Computed values

Crystal & Case & Functional & Remark & Result \\
\hline
gaseous Mo(C2H4)(CO)2 & name: dicarbonyl(ethylene)molybdenum & binary-encounter-Bethe (BEB) theory on G0W0 levels//ωB97X-D3(BJ) & not checked against measurements & total electron-impact ionization cross section at 8 eV 0.193 Å²; total electron-impact ionization cross section at 10 eV 1.33 Å²; total electron-impact ionization cross section at 12 eV 2.56 Å²; total electron-impact ionization cross section at 15 eV 4.55 Å²; total electron-impact ionization cross section at 20 eV 8.59 Å²; total electron-impact ionization cross section at 30 eV 14.1 Å² \\
gaseous Hf(NH2)3 & name: triamidohafnium & binary-encounter-Bethe (BEB) theory on G0W0 levels//ωB97X-D3(BJ) & not checked against measurements & total electron-impact ionization cross section at 8 eV 0.695 Å²; total electron-impact ionization cross section at 10 eV 1.37 Å²; total electron-impact ionization cross section at 12 eV 2.56 Å²; total electron-impact ionization cross section at 15 eV 4.46 Å²; total electron-impact ionization cross section at 20 eV 7.51 Å²; total electron-impact ionization cross section at 30 eV 11.3 Å² \\
gaseous Mo(PMe3)2 & name: bis(trimethylphosphine)molybdenum & binary-encounter-Bethe (BEB) theory on G0W0 levels//ωB97X-D3(BJ) & not checked against measurements & total electron-impact ionization cross section at 8 eV 5.85 Å²; total electron-impact ionization cross section at 10 eV 8.66 Å²; total electron-impact ionization cross section at 12 eV 11.3 Å²; total electron-impact ionization cross section at 15 eV 15.7 Å²; total electron-impact ionization cross section at 20 eV 23.9 Å²; total electron-impact ionization cross section at 30 eV 34.0 Å² \\
gaseous Si(OtBu) & name: (tert-butoxo)silicon & binary-encounter-Bethe (BEB) theory on G0W0 levels//ωB97X-D3(BJ) & not checked against measurements & total electron-impact ionization cross section at 8 eV 0.398 Å²; total electron-impact ionization cross section at 10 eV 0.888 Å²; total electron-impact ionization cross section at 12 eV 1.48 Å²; total electron-impact ionization cross section at 15 eV 3.14 Å²; total electron-impact ionization cross section at 20 eV 6.87 Å²; total electron-impact ionization cross section at 30 eV 12.1 Å² \\
gaseous Mo(CO)3(CNMe) & name: tricarbonyl(methyl isocyanide)molybdenum & binary-encounter-Bethe (BEB) theory on G0W0 levels//ωB97X-D3(BJ) & not checked against measurements & total electron-impact ionization cross section at 8 eV 0.423 Å²; total electron-impact ionization cross section at 10 eV 1.71 Å²; total electron-impact ionization cross section at 12 eV 2.84 Å²; total electron-impact ionization cross section at 15 eV 4.83 Å²; total electron-impact ionization cross section at 20 eV 9.52 Å²; total electron-impact ionization cross section at 30 eV 16.3 Å² \\
gaseous Sc(SH) & name: (sulfanyl)scandium & binary-encounter-Bethe (BEB) theory on G0W0 levels//ωB97X-D3(BJ) & not checked against measurements; a ground state's spin is unsure; spin-contaminated & total electron-impact ionization cross section at 8 eV 0.621 Å²; total electron-impact ionization cross section at 10 eV 1.46 Å²; total electron-impact ionization cross section at 12 eV 2.74 Å²; total electron-impact ionization cross section at 15 eV 4.49 Å²; total electron-impact ionization cross section at 20 eV 6.64 Å²; total electron-impact ionization cross section at 30 eV 8.93 Å² \\
gaseous CoH(chd) & name: (1,3-cyclohexadiene)hydridocobalt & binary-encounter-Bethe (BEB) theory on Hartree-Fock orbitals with an ωB97M-V threshold & not checked against measurements & total electron-impact ionization cross section at 8 eV 0.0537 Å²; total electron-impact ionization cross section at 10 eV 0.515 Å² \\
gaseous HfOF & name: fluorooxohafnium & binary-encounter-Bethe (BEB) theory on G0W0 levels//ωB97X-D3(BJ) & not checked against measurements & total electron-impact ionization cross section at 8 eV 0.000634 Å²; total electron-impact ionization cross section at 10 eV 0.337 Å²; total electron-impact ionization cross section at 12 eV 0.776 Å²; total electron-impact ionization cross section at 15 eV 1.76 Å²; total electron-impact ionization cross section at 20 eV 3.40 Å²; total electron-impact ionization cross section at 30 eV 5.44 Å² \\
gaseous TiCpBr & name: bromo(cyclopentadienyl)titanium & binary-encounter-Bethe (BEB) theory on G0W0 levels//ωB97X-D3(BJ) & not checked against measurements & total electron-impact ionization cross section at 8 eV 0.0886 Å²; total electron-impact ionization cross section at 10 eV 0.485 Å²; total electron-impact ionization cross section at 12 eV 2.11 Å²; total electron-impact ionization cross section at 15 eV 4.82 Å²; total electron-impact ionization cross section at 20 eV 9.24 Å²; total electron-impact ionization cross section at 30 eV 15.2 Å² \\
gaseous Sb(OEt) & name: ethoxoantimony & binary-encounter-Bethe (BEB) theory on G0W0 levels//ωB97X-D3(BJ) & not checked against measurements & total electron-impact ionization cross section at 8 eV 0.0106 Å²; total electron-impact ionization cross section at 10 eV 0.576 Å²; total electron-impact ionization cross section at 12 eV 1.36 Å²; total electron-impact ionization cross section at 15 eV 2.81 Å²; total electron-impact ionization cross section at 20 eV 5.58 Å²; total electron-impact ionization cross section at 30 eV 9.33 Å² \\
gaseous Co(allyl)(CO) & name: (allyl)(carbonyl)cobalt & binary-encounter-Bethe (BEB) theory on G0W0 levels//ωB97X-D3(BJ) & not checked against measurements & total electron-impact ionization cross section at 8 eV 0.111 Å²; total electron-impact ionization cross section at 10 eV 0.653 Å²; total electron-impact ionization cross section at 12 eV 1.38 Å²; total electron-impact ionization cross section at 15 eV 2.77 Å²; total electron-impact ionization cross section at 20 eV 5.67 Å²; total electron-impact ionization cross section at 30 eV 10.2 Å² \\
gaseous CrCp(CO)2(NO) & name: dicarbonyl(cyclopentadienyl)(nitrosyl)chromium & binary-encounter-Bethe (BEB) theory on G0W0 levels//ωB97X-D3(BJ) & not checked against measurements & total electron-impact ionization cross section at 8 eV 0.0404 Å²; total electron-impact ionization cross section at 10 eV 0.648 Å²; total electron-impact ionization cross section at 12 eV 1.71 Å²; total electron-impact ionization cross section at 15 eV 3.48 Å²; total electron-impact ionization cross section at 20 eV 8.14 Å²; total electron-impact ionization cross section at 30 eV 15.7 Å² \\
gaseous ZrH2Cl & name: chlorodihydridozirconium & binary-encounter-Bethe (BEB) theory on G0W0 levels//ωB97X-D3(BJ) & not checked against measurements; a structure keeps a stray imaginary mode & total electron-impact ionization cross section at 8 eV 0.00674 Å²; total electron-impact ionization cross section at 10 eV 0.249 Å²; total electron-impact ionization cross section at 12 eV 0.774 Å²; total electron-impact ionization cross section at 15 eV 2.53 Å²; total electron-impact ionization cross section at 20 eV 5.04 Å²; total electron-impact ionization cross section at 30 eV 7.81 Å² \\
gaseous Ti(OtBu)2 & name: bis(tert-butoxo)titanium & binary-encounter-Bethe (BEB) theory on G0W0 levels//ωB97X-D3(BJ) & not checked against measurements & total electron-impact ionization cross section at 8 eV 0.244 Å²; total electron-impact ionization cross section at 10 eV 0.656 Å²; total electron-impact ionization cross section at 12 eV 1.69 Å²; total electron-impact ionization cross section at 15 eV 4.73 Å²; total electron-impact ionization cross section at 20 eV 11.7 Å²; total electron-impact ionization cross section at 30 eV 21.6 Å² \\
gaseous SnMe & name: methyltin & binary-encounter-Bethe (BEB) theory on G0W0 levels//ωB97X-D3(BJ) & not checked against measurements & total electron-impact ionization cross section at 8 eV 0.439 Å²; total electron-impact ionization cross section at 10 eV 1.28 Å²; total electron-impact ionization cross section at 12 eV 2.19 Å²; total electron-impact ionization cross section at 15 eV 3.43 Å²; total electron-impact ionization cross section at 20 eV 5.49 Å²; total electron-impact ionization cross section at 30 eV 7.69 Å² \\